Calculated properties

We ran r²SCAN+rVV10//rev-vdW-DF2 on the elementary step RuOF4* → RuF4* + O* on CH3-covered Ru(0001) with 5.9 preadsorbed CH3 per nm² (cell cross-section 1.02 nm^2) (remark: the same calculation in rev-vdW-DF2 missed its lab check on clean surfaces' barriers; any barrier to entering the layer is left out) and found that its apparent activation barrier, referenced to the gas-phase reactant is -4.90 eV. We ran r²SCAN+rVV10//rev-vdW-DF2 on the reaction Rh(EtCp)(chd)* → Rh(cyclo[CH2CHCHCHCHCH])(EtCp)* + H* on Rh(111) precovered with 7.6 O per nm² (1.57 nm² cell, chd: 1,3-cyclohexadiene) (remark: the same calculation in rev-vdW-DF2 missed its lab check on clean surfaces' barriers; the layer has a lower arrangement that the search missed; counts from the reactant's rearranged layer; the top may be too high, as its layer is in a higher form than the reactant's; the search may have missed a lower arrangement of the layer; any barrier to entering the layer is left out; the slab's lower magnetic state isn't used) and found that its apparent activation barrier, referenced to the gas-phase reactant is -1.25 eV. When BH$_3$* → BH$_2$* + H* on Cp-precovered Mo(110) (2.3 Cp/nm²) (surface cell area 1.75 nm²) is calculated with r²SCAN+rVV10//rev-vdW-DF2 (remark: the same calculation in rev-vdW-DF2 missed its lab check on clean surfaces' barriers; the barrier may be too high, as the path starts above the reactants' lowest state; any barrier to entering the layer is left out), the apparent activation barrier, referenced to the gas-phase reactant is -2.86 eV.